Q: What does r2SCAN+rVV10 give for the reaction Si-O + H2 → Si-H + H-O of one molecule with one Si-O bond in normal-density amorphous SiO₂ generated by bond switching (in the product, at one 1.64 Å Si–O bond picked for a low product, with the attacked Si bonded to 4 O, and the leaving O to 2 Si at 143° to the bond) (remark: the glass is a bond-switching model)?
A: The internuclear distance r between the attacked silicon and the leaving oxygen is 3.34 Å, the Si···H separation of the attacked centre and the guest molecule's attacking atom is 1.47 Å, the H(attacking)–H(transferred) distance is 1.92 Å and the distance between the leaving O and the transferred H is 0.96 Å.

Q: What does binary-encounter-Bethe (BEB) theory on G0W0 levels//ωB97X-D3(BJ) give for gaseous SnCl2(OMe2) (name: dichloro(dimethyl ether)tin) (remark: not checked against measurements)?
A: The electron energy at the ionization cross section maximum is 68 eV.

Q: What does DD-r2SCAN give for Mg on Cu's site in Cu2O (Pn-3m) (net spin 1 μB at charge 0 and 0 μB at charge -1, in a metastable form at charge 0) (remark: such values missed their lab check)?
A: The relaxation energy in charge state 0, from the equilibrium geometry of charge state -1 is 0.19 eV, the S (q = 0, from the q = -1 geometry) is 18, the ħΩ (charge 0, 0/-1 configuration coordinate) is 9 meV, the relaxation energy in charge state -1, from the equilibrium geometry of charge state 0 is 0.18 eV, the S (q = -1, from the q = 0 geometry) is 16 and the ħΩ (charge -1, 0/-1 configuration coordinate) is 9 meV.

Q: What does PBE0-D3(BJ) on r2SCAN+rVV10 geometries give for the reaction Si-N + HBr → Si-Br + H-N of one molecule with one Si-N bond in Hf₂Si₂O₅N₂ (amorphous) (lowest-lying among such bonds considered) (remark: barely checked against measurements; a learned potential made the glass; probably about 0.2 eV too low, to judge by coupled cluster on molecules; the search is unsure in glasses with a metal; the molecule may have easier ways to react; the attacked bond doesn't fully break; a higher saddle may lie on the way)?
A: The barrier height ΔE‡ relative to the infinitely separated molecule and glass is 1.69 eV.

Q: What does ωB97X-D3(BJ) give for an intermediate of the gas-phase silylation Mo(CH2CHCH2)Cp(CO)2 + Si2Cl6 → Mo(SiCl3)Cp(CO)2 + SiCl3CH2CHCH2 (singlet, whose only reacting bonds are the old Mo-C and the new Mo-Si, off the path)?
A: The Si-C internuclear distance for the bond formed in going from reactants to products is 3.04 Å and the Si–C Mayer BO (bond made in the reaction) is 0.00.

Q: What does HISS give for N-on-O substitutional defect near the amorphous Al₂O₃/amorphous InGaZn₄O₇ heterointerface (1.0 Å from interface 1 in a-InGaZn₄O₇, coordinated by 1 Al, 2 Ga and 1 Zn) (remark: one site in one model; includes a wider rearrangement of the stack; the same calculation in HSE06 missed its lab check)?
A: The trap energy E_T − E_V for the +2/-1 transition, with respect to the a-InGaZn₄O₇ valence band is 1.83 eV.

Q: What does PBEsol on HSE06 geometries give for the N-vacancy pair (N_P–v_P) in gallium phosphide (charge 0, spin 1/2, about C1 symmetry, nucleus: P with 4 Ga at 2.34 to 2.44 Å, 2.44 Å from the atom with the most spin) (remark: this charge is never the stable one)?
A: The Voronoi atomic spin population ρ is 0.065 electrons.

Task: estimate the HSE06 on HSE06+D3(BJ) geometries result for an Al atom (bonded to 5 O at 1.83 to 1.99 Å; 1.8 Å from the defect's centre; 2.2 Å into the amorphous Al2O3 from the interface) at an O dangling bond (backed by one Al) (charge -1; 1.4 Å into the amorphous Al2O3 from the interface) in a stack of amorphous Al2O3 on monolayer WSe2 (remark: one small model of the interface; includes a wider rearrangement of the stack; a bond of the stack has broken).
Answer: ground-state Al partial charge from intrinsic atomic orbitals 1.30 e

Task: estimate the HSE06 result for interstitial hydrogen near the interface between HfSiO₄ and Si(001) (0.2 Å into the amorphous HfSiO4 from interface 2, the lower (001) face of Si against HfSiO4, bonded to 2 Si at charge +1, bonded to 1 Si at charge -1) (remark: one site in one model; this method missed its lab check).
Answer: effective correlation energy U for defect charge q = 0 0.24 eV

Task: estimate the r2SCAN+rVV10//rev-vdW-DF2 result for the elementary step *SiBrI → *SiI + *Br on tetragonal-phase MoSi₂(110) with mixed Mo/Si termination (remark: the same calculation in rev-vdW-DF2 missed its lab check; no saddle, as the path falls straight to the products; the top lies below the separated reactants or products).
Answer: energy of the highest point on the proposed path relative to the adsorbed reactant -0.04 eV

Q: What does LAK on r2SCAN geometries give for an O atom (bonded to 1 Ga and 3 Zn; 3.35 Å from the defect) at an O vacancy (charge +2; the missing O was bonded to 1 In and 3 Zn; nearest metals Zn at 2.0 Å, Zn at 2.0 Å, In at 2.4 Å, Zn at 2.5 Å and Zn at 2.9 Å) in amorphous oxide with a metal composition of In:Ga:Zn = 1:3:6 (remark: such values missed their lab check; a learned potential made the glass)?
A: The nuclear quadrupole coupling constant C_Q of ¹⁷O is 1.06 MHz.

Q: What does PBEsol ΔSCF on r2SCAN geometries give for the Be-vacancy pair (Be_Al–v_N) in aluminum nitride (charge 0, atom: N with 1 Be at 1.71 Å and 3 Al at 1.88 Å, 1.7 Å from the defect) (remark: such values missed their lab check)?
A: The N 1s core-level shift relative to the perfect crystal is -0.21 eV.

Task: estimate the r2SCAN result for Pd impurity at the coincidence interface of (110)-oriented Mo and (0001)-oriented Ru (one solute per 1.05 nm² of interface, lattice-matched at 15:16 surface cells with a 24.7° twist, mismatch strain of 3% and 0.9% taken up by Ru) (remark: not checked against measurements; an idealized interface, with no sites tried inside the Ru).
Answer: free-surface segregation energy of a solute from a substitutional site in bulk Mo to the Mo fracture surface (negative if bound) -1.33 eV

Q: What does harmonic transition-state theory on r2SCAN+rVV10//rev-vdW-DF2 give for the reaction SiH3Cl* → SiH3* + Cl* on Ni-terminated δ-Ni2Si(100) (axes b < a < c) precovered with 5.7 Cl per nm² (lateral cell area: 1.05 nm²) (remark: the same calculation in rev-vdW-DF2 missed its lab check on clean surfaces' barriers; the barrier may be too high, as the path starts above the reactants' lowest state)?
A: The log₁₀(k_−1/s⁻¹), reverse step, per site with θ = 1 for each reacting adsorbate, T = 300 °C is 7.5 and the log10 γ (reaction probability per gas-phase collision with the surface, no blocking by the layer, 300 °C) is 0.0.

Task: estimate the HSE06//r2SCAN+rVV10 result for the reaction F(g) → F(surface) on initially clean GaAs(110) after adsorption of 22.2 F atoms per nm² (A = 1.35 nm² per surface cell) (remark: r2SCAN+rVV10 missed its lab check on metals; a rebuilt layer, which a real surface needn't reach).
Answer: mean ΔE_rxn from zero up to this coverage -3.99 eV

Task: estimate the r2SCAN + T-matrix and Boltzmann transport result for As on the O site in bixbyite indium oxide (Ia3̄) (q = +3, As relaxed off-site to a vacancy–interstitial-like geometry, no electron–phonon scattering, defect density 1e20 cm⁻³, T = 300 K, relaxation time approximation) (remark: this method missed its lab check on dopants that give free carriers; the defect's scattering is probably a little low).
Answer: frequency below which phonons carry 50% of the heat 1.2 THz and phonon mean-free-path threshold below which 50% of heat conduction occurs 130 nm